La2Ni4SbAs3 in P-4m2, Pb substitutional on Sb, 1-in-4 replacement by HSEsol => average DOS within approximately ±0.4 eV of the Fermi level 0.396 states/eV per atom
GdB4 in P4/mbm, C substituting for B (site 3 of 3), 1 in 32 by HSE06 => average DOS within approximately ±0.4 eV of the Fermi level 0.102 states/eV per atom, spin polarization ratio near the Fermi energy -7.25 %, net μ_spin per cell 56.19 Bohr magnetons, largest single-site spin moment (m_max) 7.019 Bohr magnetons
Ta3TiC4 in I4/mmm, Zr substituting for Ti, 1 in 4 by PBEsol => average DOS within approximately ±0.4 eV of the Fermi level 0.309 states/eV per atom
NbW7 in R-3m, neutral Nb antisite on the W site (site 2 of 3), 32-site supercell by HSE06 => average DOS within approximately ±0.4 eV of the Fermi level 0.316 states/eV per atom
IrIn6 in P4/mmm, Cu substituting for Ir, 1 in 4 by HSE06 => average DOS within approximately ±0.4 eV of the Fermi level 0.411 states/eV per atom
BaSr2Zn in C2/m, neutral Ba vacancy, 32-site supercell by r2SCAN => average DOS within approximately ±0.4 eV of the Fermi level 1.008 states/eV per atom
TiNbWAl9 in Cm, neutral Al vacancy (next to 8 Al, 1 Nb and 3 Ti), 36-site supercell by LDA => average DOS within approximately ±0.4 eV of the Fermi level 0.360 states/eV per atom
Zr3SiS8 in P-3m1 by rVV10 => average DOS within approximately ±0.4 eV of the Fermi level 0.198 states/eV per atom, Hill-averaged shear modulus G_H 21.59 GPa, Young's modulus E in the Hill approximation 54.99 GPa, elastic stiffness coefficient c11 131.1 GPa, elastic stiffness coefficient c12 32.63 GPa, elastic stiffness coefficient c13 14.86 GPa
Sr3Fe2SnO9 in P-3, neutral Fe vacancy, 45-site supercell by PBEsol => average DOS within approximately ±0.4 eV of the Fermi level 0.197 states/eV per atom, spin polarization ratio near the Fermi energy -15.68 %, net μ_spin per cell 15.9 Bohr magnetons, largest single-site spin moment (m_max) 2.448 Bohr magnetons
Mg3Sc9O2 in P-3m1, Cu substitutional on Mg (site 2 of 2), 1-in-6 replacement by r2SCAN => average DOS within approximately ±0.4 eV of the Fermi level 0.844 states/eV per atom
Sc2Rh5CuB2 in P4/mbm, Ga substitutional on B, 1-in-8 replacement by PBEsol => average DOS within approximately ±0.4 eV of the Fermi level 0.502 states/eV per atom
MgNi4P2 in P42/mnm, Al substitutional on Mg, 1-in-4 replacement by r2SCAN+SOC => average DOS within approximately ±0.4 eV of the Fermi level 0.506 states/eV per atom
Ti4NbN4 in I4/m by r2SCAN => average DOS within approximately ±0.4 eV of the Fermi level 0.427 states/eV per atom
CaPtSiGe2 in I4mm, La substituting for Ca, 20% La by LDA => average DOS within approximately ±0.4 eV of the Fermi level 0.323 states/eV per atom
fluorite-type PtSn2 in Fm-3m, Pb substitutional on Sn, 1-in-16 replacement by PBEsol => average DOS within approximately ±0.4 eV of the Fermi level 0.366 states/eV per atom
Nb14WFe in P4/mmm, neutral Nb vacancy (site 4 of 5), 32-site supercell by LDA => average DOS within approximately ±0.4 eV of the Fermi level 1.129 states/eV per atom, spin polarization ratio near the Fermi energy -3.27 %, largest single-site spin moment (m_max) 0.976 Bohr magnetons
Zr4IrGa in P4/mcc, neutral Zr-on-Ir antisite, 24-atom cell by HSE06 => average DOS within approximately ±0.4 eV of the Fermi level 0.901 states/eV per atom
RhCu7 in Fm-3m, neutral C interstitial, 32-atom cell by HSE06 => average DOS within approximately ±0.4 eV of the Fermi level 0.227 states/eV per atom
TaMnB4 in P6/mmm, neutral B antisite on the Mn site, 48-site supercell by LDA => average DOS within approximately ±0.4 eV of the Fermi level 0.344 states/eV per atom, spin polarization ratio near the Fermi energy -7.18 %, largest single-site spin moment (m_max) 2.103 Bohr magnetons
Ti2Pt3Zn2 in R-3m, Ga substituting for Zn, 1 in 8 by r2SCAN => average DOS within approximately ±0.4 eV of the Fermi level 0.530 states/eV per atom
SrNiAs2 in C2/c by HSE06 => average DOS within approximately ±0.4 eV of the Fermi level 0.299 states/eV per atom
Cr2AuSe4 in Fd-3m by vdW-DF-C09 => average DOS within approximately ±0.4 eV of the Fermi level 0.369 states/eV per atom, spin polarization ratio near the Fermi energy 58.73 %, largest single-site spin moment (m_max) 2.771 Bohr magnetons
Sr2Cu4GeAs3 in C222, La substitutional on Sr, 1-in-6 replacement by HISS => average DOS within approximately ±0.4 eV of the Fermi level 0.217 states/eV per atom
Ta2W2S7Te in P3m1, P substitutional on S (site 5 of 7), 1-in-21 replacement by BEEF-vdW => average DOS within approximately ±0.4 eV of the Fermi level 0.363 states/eV per atom